DFT results

Compound  Space group  Method  Result  measured
PtCuAg2O4  No. 10  DFT-r2SCAN  electron density of states mass 1.2 m_e; effective density of conduction states at 300 K 3.3e+19 per cm³; distance to the next conduction band of its spin 0.28 eV; hole mass 2.1 m_e; hole density of states mass 4.0 m_e; effective density of valence states at 300 K 2e+20 per cm³  -
SnPt6Ba2B  No. 166  DFT-r2SCAN  resistivity times mean free path along worst axis 56.2 ×10⁻¹⁶ Ω m²  -
Li2ZnSiTe4  I-4  r2SCAN+rVV10  volume 29 Å³/atom  -
Sn3Au3K  No. 59  DFT-r2SCAN  electrons per atom (filled shells, K 3p) 6.0; band centre from the Fermi level (filled shells, K 3p) -14.83 eV; electrons per atom (filled shells, Au 5d) 9.7; band centre from the Fermi level (filled shells, Au 5d) -4.88 eV; electrons per atom (filled shells, Sn 5s) 1.7; band centre from the Fermi level (filled shells, Sn 5s) -7.17 eV  -
CaBe2Ge2-type Pt2LaGe2  -  DFT-r2SCAN  mean Bader charge (La) 1.65 e; mean Bader charge (Pt) -1.10 e; mean Bader charge (Ge) 0.27 e  -
FeMnMg14O16  No. 47  r2SCAN+U  distance to the next valence band of its spin 0.24 eV  -
monoclinic tungstia  No. 14  DFT-r2SCAN  electron effective mass 0.46 m_e  electron mass 0.9 m_e (298 K, approximate value)
Zr2PdPtAl2  P-6m2  DFT-r2SCAN  bulk modulus 143 GPa  -
PtHgTl2Br6  No. 225  r2SCAN+rVV10  states at Fermi level with spin-orbit coupling 0.06 per eV per atom  -
VGaRb2F6  No. 166  r2SCAN+U  site moments (V) 1.54 μB  -
PtSn4-type Sn4Ir  -  DFT-r2SCAN  elastic constant (C44) 43.1 GPa; elastic constant (C55) 48.8 GPa; elastic constant (C66) 49.6 GPa  -
PaBe2Rb3O6  No. 164  DFT-r2SCAN  r2SCAN gap without the coupling 3.31 eV  -
Zn2MgY2  No. 65  DFT-r2SCAN  elastic constant (C11) 107 GPa; elastic constant (C12) 42.9 GPa; elastic constant (C13) 42.8 GPa; elastic constant (C22) 93.6 GPa; elastic constant (C23) 34.9 GPa; elastic constant (C33) 70.8 GPa  -
Sn5Zn2La5  No. 12  DFT-r2SCAN  shear modulus 25.8 GPa; Young's modulus 66.9 GPa; Poisson ratio 0.30; density 6.69 g/cm³; hydrostatic bulk modulus 54.2 GPa; universal anisotropy index 2.4  -
PdNiLa2As2  No. 187  DFT-r2SCAN  absorption of a small sphere in water (400 to 700 nm) 14 μm²/μm³; absorption of a small sphere in water (700 to 1350 nm) 3.8 μm²/μm³  -
KCrZrS4  Pm  DFT-r2SCAN  volume 24 Å³/atom  -
YCaS2  No. 194  DFT-r2SCAN  interband ε2 (3 eV) 0.83; interband ε2 (5 eV) 3.3  -
GaRh3Mg2  No. 65  DFT-r2SCAN  states at the Fermi level per eV per atom of its element (Rh 4d) 0.45; states at the Fermi level per eV per atom of its element (Ga 4s) 0.028; states at the Fermi level per eV per atom of its element (Ga 4p) 0.25  -
Sc4InAlN2  P-6m2  DFT-r2SCAN  states at the Fermi level 0.52 per eV per atom  -
Nd2Te4O11  No. 15  DFT-r2SCAN  elastic constant (C44) 37.1 GPa; elastic constant (C55) 41.7 GPa; elastic constant (C66) 45.2 GPa; elastic constant (C15) -17.1 GPa; elastic constant (C25) -10.7 GPa; elastic constant (C35) -19.3 GPa  -
Ga4Bi3As  P-43m  r2SCAN+rVV10  sunlight absorbed by an opaque piece 56 %; daylight through a 10 nm film 33 %; mean interband ε2 from 800 to 2500 nm 14  -
Au2K8O3  No. 12  r2SCAN+rVV10  nearest neighbours (K–O) 2.55 Å; nearest neighbours (K–Au) 3.26 Å  -
TiFeAsO6  No. 163  r2SCAN+U  formation energy -2.1 eV/atom  -
Ba2Ag2Te3  C2/m  r2SCAN+rVV10  gap slope with pressure -52.5 meV/GPa; calculated gap slope with log volume 1.99 eV; calculated least direct gap slope with log volume 1.52 eV; hydrostatic bulk modulus 37.8 GPa  -